When In2O3:Zr (Ia-3, [Zr] = 4.8×10²⁰ cm⁻³, 1.56% of In sites) (neutral impurity under periodic boundary conditions, site surrounded by 6 O, site-symmetry group 2, cell held at the undoped r2SCAN lattice, without spin-orbit coupling) is calculated with r²SCAN (remark: the same calculation in HSE06 missed its lab check; another form is close in energy, and other methods may prefer it), the theoretical change in the band gap (undoped host with as many electrons in jellium) is -0.009 eV, the rise of the absorption edge (undoped host with as many electrons in jellium) is 0.846 eV, the optical effective mass (undoped host with as many electrons in jellium) is 0.329 m_e and the unscreened plasma energy (undoped host with as many electrons in jellium) is 1.41 eV.
When an In atom (with a share of the trapped electrons; neighbours O at 2.17, 2.20, 2.25 and 2.36 Å; nearest metal Ga at 2.66 Å; 4.73 Å from the defect) at an O vacancy holding one H (charge -1; as H on metal; the missing O was bonded to 1 In, 1 Ga and 1 Zn; nearest metals Zn at 1.5 Å, In at 2.1 Å, Ga at 2.5 Å, Zn at 3.3 Å and Zn at 3.4 Å) in amorphous indium gallium zinc oxide with an atomic ratio of In:Ga:Zn = 5:1:3 is calculated with HSE06 ΔSCF on r2SCAN geometries (remark: not checked against measurements; a learned potential made the glass; it may ionize in a larger cell; metals trap two of the electrons, and in HSE06 such forms are almost never as stable as charge +1; without the cell's charged background, about 0.2 eV higher per unit of positive charge), the core-level In 3d binding-energy shift (relative to its element's mean in the defect-free film) is -0.39 eV.
We ran r2SCAN ΔSCF on a Hf atom (bonded to 6 O at 2.04 to 2.37 Å and 1 N at 2.63 Å; 2.3 Å from the defect's centre; 2.7 Å into the monoclinic HfO2(010) from the electrode's outer plane) at an O vacancy (2.2 Å into the monoclinic HfO2(010) from the electrode's outer plane) in a stack of monoclinic HfO2(010) between TiN(001) electrodes (remark: atoms' shifts narrowly missed their lab check; one small model of the interface; the stack has a lower, rebuilt form; without the defect, a final state screened by an electron from the metal, up to 1 eV under the poorly screened one; a final state screened by an electron from the metal, up to 1 eV under the poorly screened one; the frozen core made Hf's shifts 21% too large in test molecules) and found that its core-level Hf 4f binding-energy shift (relative to the same atom without the defect) is -0.45 eV.
We ran r2SCAN ΔSCF on r2SCAN+rVV10 geometries on a Zn atom (bonded to 2 C, and to 2 N of the surface) of intact adsorbed ZnEt2 on adsorbate-free β-Si3N4(10-10) (adsorbed at a surface density of 0.76 × 10¹⁴ per cm²) (remark: not checked against measurements; at best metastable, as a reacted form is lower) and found that its core-level Zn 2p3/2 binding-energy shift (relative to Zn bonded to 2 C in gaseous ZnEt2) is -2.74 eV, its initial-state part of the Zn 2p3/2 shift (relative to Zn bonded to 2 C in gaseous ZnEt2) is -1.11 eV and its final-state (screening) part of the Zn 2p3/2 shift (relative to Zn bonded to 2 C in gaseous ZnEt2) is -1.63 eV.
When the band of the skeletal bend at C bonded to Mo and O (mixed with the skeletal bend at Mo bonded to three Al and five C; the 4th highest in wavenumber of 4 such; one mode per cell) at the reacting site after the step Mo(CO)6 → Mo(CO)5* + CO* on clean Al(111) surface (cell area 1.1 nm²) is calculated with r2SCAN+rVV10 (remark: not checked against measurements; the product may have lower forms), the infrared intensity (per cell, field normal to the surface) is 0.0 km/mol.
We ran HSE on a substitutional F impurity at the O site adjacent to O on the N site (F_O–O_N) in N2 O1 Si2 (Cmc2_1, #36) (spin-1/2 center with charge +1 and roughly C1 symmetry) (remark: this charge is never the stable one) and found that its net spin on all the F atoms is 0.12 electrons, its net spin on all the N atoms is 0.14 electrons, its net spin on all the O atoms is 0.15 electrons and its net spin on all the Si atoms is 0.59 electrons.
We ran r²SCAN on H_i in a-SnO2 (q = -1, O–H group with O–Sn = 2.18, 2.19 Å and H···O = 1.77 Å to the next O) (remark: a learned potential made the glass; this method's wavenumbers just missed their lab check) and found that its harmonic O-H stretch wavenumber is 3318 cm-1, its O-H bond length is 0.987 Å and its Bader charge of H is 0.62 e.
We ran HSE06 ΔSCF on r2SCAN+rVV10 geometries on a surface O atom (bonded to 3 Hf, and to Si of the adsorbate; 1.4 Å below the adsorbate-free surface's top heavy atom) beside intact adsorbed SiH3(NMe2) on hydroxylated monoclinic HfO2(-111), with 2.3 terminal OH and 2.3 bridging OH per nm² (coverage 0.76 per nm²) (remark: its lab check passed, but had no case like this) and found that its core-level O 1s binding energy (from the vacuum level of the adsorbate-free surface, calibrated to one measured line) is 535.70 eV and its core-level O 1s binding-energy shift (relative to the substrate's own line) is 0.50 eV.